Computed values

* Hf3SiO8 (space group P-43m, cubic): evGW0 calculated VBM–CBM gap 6.83 eV
* ordered Hg0.5Zn0.5O (space group R-3m, rhombohedral): r2SCAN calculated VBM–CBM gap 1.06 eV
* Ba2PbO3 (space group P-1, triclinic): HSE06 calculated VBM–CBM gap 3.63 eV
* ordered Cd0.75Zn0.25Te (space group I-42m, tetragonal): HSE06 calculated VBM–CBM gap 1.71 eV
* RaSiO3 (space group P-1, triclinic): HSE06 calculated VBM–CBM gap 5.36 eV
* TiNb4S8 (space group P63/mmc, hexagonal): r2SCAN+rVV10 calculated VBM–CBM gap 0.00 eV
* LaZnPO (space group P4/nmm, tetragonal): HSE06 calculated VBM–CBM gap 1.48 eV; vs experiment: band gap 1.5 eV (approximate)
* DyP (space group Fm-3m, cubic): r2SCAN (remark: 4f levels left out) calculated VBM–CBM gap 0.00 eV
* Ca4Ni3C5 (space group C2/m, monoclinic): r2SCAN calculated VBM–CBM gap 0.00 eV
* Ti5Sn (space group Cmmm, orthorhombic): r2SCAN calculated VBM–CBM gap 0.00 eV
* Zn2As2O7 (space group C2/m, monoclinic): HSE06 calculated VBM–CBM gap 4.17 eV
* K2NaAlF6 (space group Fm-3m): GW (G0W0@r2SCAN) calculated VBM–CBM gap 12.38 eV
* MnCo5Ga6 (space group Immm, orthorhombic): r2SCAN calculated VBM–CBM gap 0.00 eV
* chalcopyrite LiGaTe2: HSE06 calculated VBM–CBM gap 2.50 eV; vs experiment: band gap 2.31 eV (chalcopyrite)
* NaMn3Se6 (space group P-3m1): r2SCAN+rVV10 calculated VBM–CBM gap 0.00 eV
* Pd2S3 (space group Pmmn, orthorhombic): DD-RSH-CAM with spin-orbit coupling calculated VBM–CBM gap 1.48 eV